Computed values

crystal & symmetry & method & remark & result \\
\hline
Sr₈N₄Se & F-43m & r2SCAN+D3(BJ)-ATM & - & cell volume per atom 28.0 Å³/atom \\
AlSH & P1 & optB88-vdW & doubtful: the cell isn't fully relaxed & cell volume per atom 19.0 Å³/atom \\
Al₂SnS & I-42d & DFT (r2SCAN) & - & lowest zone-center optical phonon frequency (negative if imaginary) 75.48 cm⁻¹; mean κ_lat (T = 300 K) 10.28 W m⁻¹ K⁻¹; κL (⊥ c, 300 K) 10.43 W m⁻¹ K⁻¹; c-axis κ_lat at 300 K 9.970 W m⁻¹ K⁻¹; average κL at 300 K (isotopically pure) 10.75 W m⁻¹ K⁻¹ \\
aluminum monoselenide & Fm-3m & r2SCAN+D3(BJ) & - & cell volume per atom 19.6 Å³/atom \\